crystal; case; method; remark; ETS − EIS, with the adsorbed reactant as initial state [eV]; ETS relative to the gas-phase reactant [eV]; TS energy shift, covered minus clean surface, gas-referenced [eV]
the reaction Ir(C2H4)2(acac)* → Ir(C2H4)2* + acac* on Ir(211) precovered with 7.7 O per nm²; 1.82 nm² cell, acac: acetylacetonate; rev-vdW-DF2; "this method missed its lab check on clean surfaces' barriers; the barrier may be too high, as the path starts above the reactants' lowest state; only an estimate, as no saddle converged"; 1.73; -0.43; 2.73